Simulation summary

Formula	Space group	Method	E_f [eV/atom]
BiIn4Te3	Pm-3m	r2SCAN+rVV10	-0.3
CsZnVO4·H2O	P1	r2SCAN meta-GGA	-1.9
BaIrO₃ (barium iridate)	C2/c	r2SCAN meta-GGA	-1.8
D03 Co₃Fe	-	r2SCAN meta-GGA	-0.1
Rh₂Ge	Fm-3m	GGA-PBEsol	-0.4
Al₈Fe₃CoN₁₂	P3m1	r2SCAN meta-GGA	-1.1
Y3N2F2	R-3m	r2SCAN+D4	-2.8
YCsP₂Se₆	P312	r2SCAN+rVV10	-0.9
Au₇Fe	Fm-3m	r2SCAN meta-GGA	0.1
Cu₃AgO₂	R-3m	r2SCAN+U	-0.5
NdNi2Si2	I4/mmm	GGA-PBEsol	-0.9
ordered In₀.₅Ga₀.₅P	Pmn2₁	r2SCAN+rVV10	-0.4